DFT results

ZrLa2O5 (space group Pnma, #62), temperature: 300 by Boltzmann equation in the hybrid HSE06 => Tr(κph)/3 at room temperature at the HSE06 level 4.74 W/(m·K), min. principal κL (300 K, BTE, HSE06) 3.46 W/(m·K), max-to-min anisotropy ratio of the phonon thermal conductivity at room temperature from HSE06 BTE calculations 2.05, HSE06 mean relative line width of the phonon modes at room temperature from the Peierls-Boltzmann equation 2.62 %, wave-like tunneling fraction of κL at room temperature from the Boltzmann transport equation with HSE06 9.84 %
Bi6Ca4O13 (space group Amm2, #38) by HSE06, with r2SCAN's spin-orbit correction => theoretical photodiode Eg 2.78 eV